First-principles data

Crystal, Space group, Theory, Theoretical bandgap [eV], experiment
KClO4, I41/a, r²SCAN, 6.52, KClO4 (Pnma): band gap = 6.0 eV (approximate value)